Task: estimate the r2SCAN result for CaScAgIn (F-43m).
Answer: n(In 5p) per atom summed over filled states 3.2 and occupied In 5p band centre relative to EF -1.59 eV

Task: estimate the r²SCAN+rVV10 result for NiVTe2 (Pmna).
Answer: n(Te 5p) per atom summed over filled states 4.3 and occupied Te 5p band centre relative to EF -3.56 eV

Q: What does r2SCAN give for La3CeNd2N6 (C2/m)?
A: The n(Ce 4f) per atom summed over filled states is 0.9, the occupied Ce 4f band centre relative to EF is -1.75 eV, the n(Nd 5d) per atom summed over filled states is 1.5, the occupied Nd 5d band centre relative to EF is -2.53 eV, the n(N 2p) per atom summed over filled states is 4.0 and the occupied N 2p band centre relative to EF is -2.44 eV.

Q: What does r2SCAN give for Rh2ZnGa2 (P4/mbm)?
A: The n(Ga 4p) per atom summed over filled states is 2.3 and the occupied Ga 4p band centre relative to EF is -4.02 eV.

Task: estimate the r²SCAN+rVV10 result for AuGaTe2 (P1).
Answer: n(Au 5d) per atom summed over filled states 9.6, mean energy of the filled gold 5d states measured from the valence band edge -4.39 eV, n(Ga 4s) per atom summed over filled states 1.2, mean energy of the filled gallium 4s states measured from the valence band edge -7.11 eV, n(Ga 4p) per atom summed over filled states 1.9 and n(Te 5s) per atom summed over filled states 1.8

Task: estimate the r²SCAN+rVV10 result for AlSbO3 (P212121).
Answer: n(O 2p) per atom summed over filled states 5.1 and mean energy of the filled oxygen 2p states measured from the valence band edge -2.56 eV

Task: estimate the r²SCAN+rVV10 result for BiAsN (Cm).
Answer: n(As 4p) per atom summed over filled states 3.2, mean energy of the filled arsenic 4p states measured from the valence band edge -2.83 eV, n(N 2p) per atom summed over filled states 3.0 and mean energy of the filled nitrogen 2p states measured from the valence band edge -8.28 eV

Q: What does r2SCAN give for Cu2AlSe3 (Cc)?
A: The n(Cu 3d) per atom summed over filled states is 9.7, the occupied Cu 3d band centre relative to EF is -2.12 eV, the n(Al 3p) per atom summed over filled states is 1.7, the n(Se 4p) per atom summed over filled states is 4.7 and the occupied Se 4p band centre relative to EF is -3.43 eV.

Task: estimate the r2SCAN result for La8Ge5Bi (I-4).
Answer: n(La 5d) per atom summed over filled states 2.0, n(La 4f) per atom summed over filled states 0.1, occupied La 4f band centre relative to EF -1.39 eV, n(Ge 4s) per atom summed over filled states 1.4, occupied Ge 4s band centre relative to EF -7.82 eV and n(Ge 4p) per atom summed over filled states 3.0

Task: estimate the r2SCAN result for AcSbF8 (P21/m).
Answer: n(Ac 6d) per atom summed over filled states 0.8, mean energy of the filled actinium 6d states measured from the valence band edge -2.00 eV, n(Ac 5f) per atom summed over filled states 0.4, mean energy of the filled actinium 5f states measured from the valence band edge -1.44 eV, n(Sb 5s) per atom summed over filled states 0.6 and mean energy of the filled antimony 5s states measured from the valence band edge -7.89 eV

Task: estimate the r2SCAN result for Ti9InGa2 (P4/mmm).
Answer: n(Ga 4s) per atom summed over filled states 1.2, occupied Ga 4s band centre relative to EF -7.04 eV, n(Ga 4p) per atom summed over filled states 2.7 and occupied Ga 4p band centre relative to EF -2.61 eV

Task: estimate the r2SCAN result for Na2Li(NH2)3 (P4_2/m).
Answer: n(N 2p) per atom summed over filled states 4.5, mean energy of the filled nitrogen 2p states measured from the valence band edge -2.59 eV, n(H 1s) per atom summed over filled states 0.4 and mean energy of the filled hydrogen 1s states measured from the valence band edge -5.83 eV

Task: estimate the r2SCAN result for MgPt (P4/mmm).
Answer: n(Pt 5d) per atom summed over filled states 9.4 and occupied Pt 5d band centre relative to EF -3.28 eV

Task: estimate the r2SCAN result for Ta2FePd (P4/mmm).
Answer: n(Ta 5d) per atom summed over filled states 4.0, occupied Ta 5d band centre relative to EF -2.60 eV, n(Fe 3d) per atom summed over filled states 6.8, occupied Fe 3d band centre relative to EF -2.22 eV, n(Pd 4d) per atom summed over filled states 9.2 and occupied Pd 4d band centre relative to EF -3.85 eV

Q: What does r²SCAN+rVV10 give for Rb2SrPaS4 (P2/m)?
A: The n(Rb 4p) per atom summed over filled states is 6.0, the mean energy of the filled rubidium 4p states measured from the valence band edge is -12.07 eV, the n(Pa 6d) per atom summed over filled states is 2.3, the n(Pa 5f) per atom summed over filled states is 1.8, the mean energy of the filled protactinium 5f states measured from the valence band edge is -1.24 eV and the n(S 3p) per atom summed over filled states is 4.9.

Task: estimate the r²SCAN+U result for LaMn3Ga4O12 (Im-3).
Answer: n(Ga 4s) per atom summed over filled states 0.5, mean energy of the filled gallium 4s states measured from the valence band edge -5.88 eV, n(Ga 4p) per atom summed over filled states 0.7, mean energy of the filled gallium 4p states measured from the valence band edge -3.73 eV, n(O 2p) per atom summed over filled states 5.0 and mean energy of the filled oxygen 2p states measured from the valence band edge -2.26 eV